| Crystal | Case | Method | r_min(Mg-Mg) within the cluster [angstrom] | Minimum distance to surface C atoms [angstrom] | Hirshfeld-partitioned net spin moment on the supported cluster [Bohr magnetons] | E_adh, frozen free-cluster reference (positive = bound) [eV] |
|---|---|---|---|---|---|---|
| a 2-atom Mg cluster on graphene | lowest flat-lying form | r2SCAN+rVV10 | 2.98 | 2.71 | 0.8 | 0.36 |